Zr₂InN (P6₃/mmc, No. 194), under biaxial strain of +1.5% in the (0001) plane
functional: LDA
density of states within about 0.2 eV of the Fermi level: 0.423 states/eV per atom
energy relative to the unstrained cell: 5.897 meV/atom
mean in-plane stress, positive in tension: 3.496 GPa

La₂YO₃ (P-3m1, No. 164), under biaxial strain of +2.4% in the (0001) plane
functional: MACE-MPA-0 (machine-learned potential)
volume: 16 Å³ per atom

BiGaF₆ (R-3, No. 148)
functional: r2SCAN
remark: without LO-TO splitting
highest zone-center phonon frequency: 583 cm⁻¹

Y2AgAuS4 (Pm)
functional: r2SCAN
volume: 24 Å³ per atom

CsBrF6 (R-3m), +2.25% biaxial strain in the (11-20) plane, other dimensions held
functional: HISS+SOC
calculated band gap: 5.7 eV

NbSnS₂Se₂ (P-1, No. 2)
functional: HSE06+D3(BJ)
density of states within about 0.4 eV of the Fermi level: 0.290 states/eV per atom

Pb₂Cd₂S₃Se (R-3m, No. 166)
functional: HSE06
calculated band gap: 1.2 eV

Cu₂In (Cmcm, No. 63), under an applied pressure of 4 GPa
functional: MS-B86bl
density of states within about 0.2 eV of the Fermi level: 0.271 states/eV per atom

SrCaCd₂Sn₂ (P3m1, No. 156)
functional: BEEF-vdW
volume: 29 Å³ per atom

KNaZrCl₆ (I-4, No. 82)
functional: r2SCAN
formation energy: -2.2 eV per atom

BaLu2O4 (Cmcm)
functional: MACE-MPA-0 (machine-learned potential)
remark: without LO-TO splitting
highest zone-center phonon frequency: 580 cm⁻¹

Ta2SiC (P63/mmc)
functional: MACE-MPA-0 (machine-learned potential)
formation energy: -0.6 eV per atom

TiMnRhPb (F-43m, No. 216)
functional: PBEsol
elastic constant C44: 82.28 GPa
Poisson's ratio (Hill average): 0.324
longitudinal speed of sound in a polycrystal: 5.053 km/s
transverse speed of sound in a polycrystal: 2.581 km/s
elastic Debye temperature: 348.2 K

Cr₅Ru₃ (P4/mmm, No. 123)
functional: MACE-MPA-0 (machine-learned potential)
lowest optical phonon at the zone centre (negative if imaginary): 72.48 cm⁻¹

ZnAlPSe (R3m, No. 160)
functional: M05
calculated smallest direct gap: 4.039 eV

Cd₂Hg₂SeTe₃ (R3m, No. 160)
functional: PET-OMAD-S (machine-learned potential)
remark: without LO-TO splitting
highest zone-center phonon frequency: 176 cm⁻¹

Ca2MgAl3 (R-3m)
functional: PBEsol
lowest optical phonon at the zone centre (negative if imaginary): 155.6 cm⁻¹
resistivity from phonons at 300 K (in the basal plane): 11.06 μΩ cm
resistivity from phonons at 300 K (along c): 17.04 μΩ cm
electron-phonon coupling constant λ: 0.370
electrons' mean free path at 300 K: 9.353 nm

AlIn3N4 (Pm-3m)
functional: PBEsol
calculated smallest direct gap: 1.560 eV

Nb₁₀CoRh (C2/m, No. 12), under biaxial strain of +3% in the (100) plane
functional: PBEsol
lowest optical phonon at the zone centre (negative if imaginary): -71.26 cm⁻¹

TiAs (P-6m2, No. 187), (0001) biaxial strain, ε∥ = -3%, ε⊥ = 0
functional: AM05
density of states within about 0.2 eV of the Fermi level: 1.067 states/eV per atom
mean Fermi velocity: 2.409 10⁵ m/s
spin polarisation near the Fermi level: -19.99 %
largest spin moment on one atom: 0.390 μB
energy relative to the unstrained cell: 23.24 meV/atom
mean in-plane stress, positive in tension: -7.513 GPa

Rb₂YSbTe₄ (P2/m, No. 10)
functional: HSE06
calculated band gap: 1.7 eV

Li₃TaTe₄ (P-43m, No. 215)
functional: mBJ
hole mass (harmonic mean over directions): 1.393 m_e

Cs₂KMoF₆ (Fm-3m, No. 225)
functional: Hartree-Fock
volume: 21 Å³ per atom

Sc3Co2Pd (P4/mmm)
functional: rVV10
density of states within about 0.4 eV of the Fermi level: 0.525 states/eV per atom
spin polarisation near the Fermi level: 17.89 %
largest spin moment on one atom: 0.790 μB